Computed values

According to PET-MAD-S 1.6 (machine-learned potential), InGa₂Sb₂As in No. 44 (remark: without LO-TO splitting) has a top optical phonon of 229 cm⁻¹.
According to EAM (force field), CoAg in P-6m2 (remark: without LO-TO splitting) has a top optical phonon of 237 cm⁻¹.